Calculated properties

With r2SCAN meta-GGA, we obtain for the (101) surface of NdNaO2 (I41/amd) (Na-terminated, with O beneath, from the bulk band edges) (remark: 4f levels left out) a CBM depth below vacuum of 0.73 eV.
Calculations on the (120) surface of LiB6C (Amm2) (LiB-terminated, with 2 B beneath, from the bulk band edges) with HSE06 hybrid DFT yield a CBM depth below vacuum of 3.50 eV.
Calculations on the (010) surface of SrSi6N8 (Imm2) (terminated by 2 N, with N beneath, from the bulk band edges) with r2SCAN meta-GGA yield an ionization potential of 6.13 eV.
Calculations on the point defect Sn_{Ga} in monoclinic Ga2S3 (Cc) (4a site at x = 0, y = 0.07, z = 0, growth conditions giving the lowest defect formation energy) with r2SCAN with HSE06 band edges yield an E_form (EF at midgap) of 1.05 eV.
With r2SCAN+rVV10, we obtain for In8As7P (F-43m) a ΔE_hull of 2 meV atom⁻¹, a cohesive energy of 3.24 eV atom⁻¹ and a D_calc of 5.51 g/cm^3.
With HSE06 hybrid DFT, we obtain for the Cl_{O}-Zr_{Ga} complex in beta-Ga2O3 (C2/m) (remark: shallow levels aren't counted) an equilibrium charge state over the whole gap of 2 e.
Calculations on the (001) surface of YGa6 (P4/nbm) (ending in half a plane of Y over Ga) with r2SCAN meta-GGA yield a surface energy σ of 1.22 J/m².
With r2SCAN meta-GGA, we obtain for the (111) surface of fcc Ag (Ag-terminated, with Ag beneath) a surface energy σ of 0.91 J/m². Experiment gives Ag (Fm-3m) a mean surface energy of 1.14 J/m² (crystal-vapor).